First-principles data

* CdZnSSe (No. 25), B dopant on a Zn site (site 2 of 3), 1-in-6 replacement: DFT (PBEsol) substitutional energy 2.83 eV
* Cd2InVAs4 (I-4), W substituting for V, 1 in 4: PET-OMAD-S (machine-learned potential) substitutional energy 1.10 eV
* orthorhombic Cd2GeAs4 (No. 62), substitutional Al impurity at the Ge site (Al_Ge), 1 of 4 replaced: DFT (r2SCAN) substitutional energy -0.44 eV
* Cs2MoBr6 (Fm-3m), Se substituting for Br, 1 in 24: OFR2 (remark: doubtful: it includes the strain energy of another functional's geometry) substitutional energy 1.09 eV
* trigonal NbW3S5Te3 (No. 156), substitutional Cl impurity at the Te site (Cl_Te) (site 1 of 3), 1 of 12 replaced: PET-MAD-S 1.6 (machine-learned potential) (remark: doubtful: it includes the strain energy of another functional's geometry) substitutional energy -0.48 eV
* L12 TiCo3 (No. 221), substitutional Fe impurity at the Co site (Fe_Co), 1 of 24 replaced: SevenNet-l3i5 (machine-learned potential) substitutional energy 0.10 eV
* tetragonal Ti4Rh3Co (No. 123), substitutional Hf impurity at the Ti site (Hf_Ti) (13-fold site), 1 of 16 replaced: DFT (r2SCAN) substitutional energy 0.15 eV
* orthorhombic K2NaFeO3 (No. 67), substitutional F impurity at the O site (F_O) (next to 1 Fe), 1 of 12 replaced: optB88-vdW (remark: doubtful: it includes the strain energy of another functional's geometry) substitutional energy -1.01 eV
* InGa3TeSe3 (P3m1), Bi substituting for Te, 1 in 4: rVV10 substitutional energy 1.27 eV
* hexagonal Hf3Rh2Al3 (No. 189), substitutional Ge impurity at the Al site (Ge_Al), 1 of 9 replaced: r2SCAN+SOC (remark: doubtful: it includes the strain energy of another functional's geometry) substitutional energy -0.06 eV
* trigonal HgZn5S5Se (No. 156), substitutional P impurity at the S site (P_S) (site 5 of 5), 1 of 20 replaced: DFT (r2SCAN) substitutional energy 2.48 eV
* double perovskite Sr2InNbO6 (No. 14), substitutional Ge impurity at the Nb site (Ge_Nb), 1 of 4 replaced: hybrid DFT (HSE06) (remark: doubtful: it includes the strain energy of another functional's geometry) substitutional energy 7.04 eV
* Ta2Co (I4/mcm), Ni substituting for Ta, 1 in 16: DFT (r2SCAN) substitutional energy 0.68 eV
* alpha-NiMoO4 (C2/m), Be substituting for Ni (site 1 of 2), 1 in 4: DFT (PBEsol) substitutional energy -3.31 eV
* trigonal Ti2SiMoC4 (No. 156), substitutional Sb impurity at the Si site (Sb_Si) (site 1 of 2), 1 of 6 replaced: MACE-MPA-0 (machine-learned potential) substitutional energy 1.64 eV
* LaCuZnGa2 (I-4m2), Ni substituting for Cu, 1 in 5: optB88-vdW (remark: doubtful: it includes the strain energy of another functional's geometry) substitutional energy -0.12 eV
* trigonal TiSnSe4 (No. 164), substitutional Al impurity at the Sn site (Al_Sn), 1 of 6 replaced: PET-MAD-S 1.6+D3(BJ) (machine-learned potential) substitutional energy -0.90 eV
* A15 Ti3Ir, substitutional Ga impurity at the Ti site (Ga_Ti), 1 of 24 replaced: hybrid DFT (HSE06) substitutional energy -0.58 eV
* Mn5Si3-type Y5Si3, substitutional Ti impurity at the Y site (Ti_Y) (15-fold site), 1 of 20 replaced: vdW-DF2 (remark: doubtful: it includes the strain energy of another functional's geometry) substitutional energy 1.33 eV
* rhombohedral MnGa (No. 166), substitutional Cu impurity at the Mn site (Cu_Mn) (site 1 of 3), 1 of 13 replaced: DFT (PBEsol) substitutional energy 0.60 eV
* hexagonal GeSb4Te7 (No. 164), substitutional Pd impurity at the Sb site (Pd_Sb) (site 2 of 2), 1 of 16 replaced: DFT (PBEsol) (remark: doubtful: it includes the strain energy of another functional's geometry) substitutional energy 0.46 eV
* MgZr3N4 (I4/mmm), P substituting for N (next to 2 Mg and 4 Zr), 1 in 20: BEEF-vdW (remark: doubtful: it includes the strain energy of another functional's geometry) substitutional energy 2.83 eV
* cubic IrAs3 (No. 204), substitutional Co impurity at the Ir site (Co_Ir), 1 of 8 replaced: hybrid DFT (HSE06) (remark: doubtful: it includes the strain energy of another functional's geometry) substitutional energy 1.30 eV
* cubic Co2FeAl (No. 225), substitutional Mn impurity at the Co site (Mn_Co), 1 of 16 replaced: hybrid DFT (HSE06) substitutional energy 0.87 eV